According to LDA, tetragonal BaPbCl4 [P4/mmm] has an elastic stiffness constant C13 of 37.63 GPa, an elastic stiffness constant C33 of 79.23 GPa, an elastic stiffness constant C44 of 9.90 GPa, an isotropic Poisson ratio (VRH) of 0.376, a polycrystalline P-wave velocity of 3.800 km s⁻¹ and a transverse acoustic velocity vT in polycrystalline form of 1.695 km s⁻¹. According to WC, rhombohedral CsRb2Au3Sb2 [R-3m] has an elastic stiffness constant C13 of 14.49 GPa, an elastic stiffness constant C33 of 40.80 GPa, an elastic stiffness constant C44 of 10.96 GPa, an isotropic Poisson ratio (VRH) of 0.296, a polycrystalline P-wave velocity of 2.114 km s⁻¹ and a transverse acoustic velocity vT in polycrystalline form of 1.138 km s⁻¹.